First-principles data

[optB88-vdW] tetragonal Ti5Ru3 (#123), (100)-plane biaxial strain: +1.6%: DOS near E_F (about ±0.2 eV) = 0.736 states/eV per atom
[DFT (LDA)] beta-ZrSi (Cmcm): DOS near E_F (about ±0.2 eV) = 0.280 states/eV per atom, mean carrier speed at the Fermi energy = 4.775 10⁵ m/s